{"compound": "SmRbO2", "space_group": "R-3m, No. 166", "system": "uniaxially strained by +1.5% along [0001], zero transverse strain", "method": "HSE06", "highest spin magnetic moment among all atomic sites [μ_B]": 5.005}
{"compound": "C4H12Cl2CoN20", "space_group": "P4nc, No. 104", "method": "GGA-PBEsol", "remark": "doubtful", "electron band mass [m_e]": 1.54}
{"compound": "ordered Hf0.75Zr0.25O2", "space_group": "P-42m, No. 111", "method": "r²SCAN", "ε_s": 93.8}
{"compound": "MgPbSnS3", "space_group": "P3m1", "method": "BEEF-vdW", "bulk modulus K [GPa]": 57}